Computed values

| Compound | Space group | experiment | Functional | Remark | Incompressibility [GPa] |
|---|---|---|---|---|---|
| MoVC | I4̄m2, no. 119 | - | PET-OMAD-S (machine-learned potential) | - | 195 |
| ordered YIn₀.₅Al₀.₅O₃ | R3, no. 146 | - | MACE-MPA-0 (machine-learned potential) | - | 158 |
| ordered Li₂Zr₀.₅Ti₀.₅O₃ | C2, no. 5 | - | DFT (PBEsol) | - | 122 |
| IrCo | P4/mmm, no. 123 | - | PET-OMat-S (machine-learned potential) | - | 222 |
| Tl₂Y₆SiC | Fm3̄m, no. 225 | - | DFT (PBEsol) | - | 66 |
| ordered Si₀.₆₂₅Ge₀.₃₇₅ | P4̄3m, no. 215 | - | Tersoff (force field) | - | 89 |
| CoPd2Ni | Pmm2 | - | MACE-MPA-0 (machine-learned potential) | - | 182 |
| rock-salt InSe | Fm3̄m, no. 225 | bulk modulus 51.2 GPa (rock-salt, high-pressure phase, extrapolated to zero pressure, powder XRD) | DFT (PBEsol) | - | 60 |
| In₄La₃I | I4/mcm, no. 140 | - | MACE-MPA-0 (machine-learned potential) | - | 51 |
| β-SiC | - | bulk modulus 227 GPa (3C, Raman) | r2SCAN meta-GGA | - | 227 |
| AlInScN₃ | P3m1, no. 156 | - | DFT (PBEsol) | - | 213 |
| ordered In₀.₅Ga₀.₅As₀.₇₅Sb₀.₂₅ | Pm, no. 6 | - | DFT (PBEsol) | - | 56 |
| ordered Ba₀.₅Sr₀.₅Zr₀.₅Ti₀.₅O₃ | I4̄, no. 82 | - | rigid-ion Morse (force field) | doubtful | 171 |
| NiK₂O₂ | I4/mmm, no. 139 | - | SevenNet-0+D3(BJ) (machine-learned potential) | - | 29 |
| ScGaO3 | R32 | - | MACE-MPA-0+D3(BJ) (machine-learned potential) | - | 185 |
| NiAs2 | Fm-3m | - | DFT (PBE) | - | 113 |